Compound; System; Theory; Remark; Result
EtNH2 adsorbed on bare NiAl(110); non-dissociative adsorption, θ = 1.08 nm⁻²; rev-vdW-DF2; the same calculation in r2SCAN+rVV10 missed its lab check; Ead (negative values indicate attraction to the surface) -1.11 eV
gaseous SiCl(NH3); name: amminechlorosilicon; ωB97M-V//ωB97X-D3(BJ); -; ΔE_relax (cation, neutral geometry → cation geometry) -0.15 eV
reaction NbH(Cp)* → Nb(Cp)* + H* on Si-terminated NbSi2(10-12); -; harmonic transition-state theory on rev-vdW-DF2; this method missed its lab check on barriers; "log10 of the rate constant of the forward reaction in s⁻¹ at 200 °C 8.1; log10 of the rate constant of the forward reaction in s⁻¹ at 300 °C 9.1; log10 of the rate constant of the forward reaction in s⁻¹ at 400 °C 9.7; log10 of the reverse rate coefficient in s⁻¹ per surface site at 300 °C, for unit coverages of the reacting species 8.1"
amorphous phase of In-Ga-Zn-O with 1:1:4 cation stoichiometry; "Zn atom (bonded to 4 O; 2.53 Å from the defect) at interstitial H (charge +1; as a hydroxyl; nearest metals In at 2.5 Å, Zn at 2.5 Å, Zn at 2.5 Å, Zn at 2.7 Å and In at 2.8 Å)"; r2SCAN; "not checked against measurements; a learned potential made the glass; includes a lasting rearrangement of the glass; without the cell's charged background, about 0.2 eV higher per unit of positive charge; with the core hole its sign may differ"; "Zn 1s binding energy shift in the initial-state approximation, relative to the Zn mean in the pristine film 0.13 eV; initial-state ΔBE(Zn 1s) vs. the same atom without the defect 0.20 eV"